Calculated properties

Crystal, Case, Functional, Remark, "log10 γ (reaction probability per gas-phase collision with the surface, no blocking by the layer, 300 °C)"
the reaction Si2H6* → 2 SiH3* on Mo(110) precovered with 10.7 O per nm², 1.12 nm² cell, harmonic transition-state theory on r2SCAN+rVV10//rev-vdW-DF2, "the same calculation in rev-vdW-DF2 missed its lab check on clean surfaces' barriers; the layer has a lower arrangement that the search missed; the layer rearranges into a higher form than its reference, and a lower one may exist", -0.1
reaction O2* → 2 O* on Ru(0001) precovered with 1.3 chd per nm², "1.59 nm² cell, chd: 1,3-cyclohexadiene", harmonic transition-state theory on optB88-vdW//rev-vdW-DF2, the same calculation in rev-vdW-DF2 missed its lab check on clean surfaces' barriers; the search may have missed a lower arrangement of the layer; any barrier to entering the layer is left out; the saddle is mainly another motion than the bond's breaking, 0.0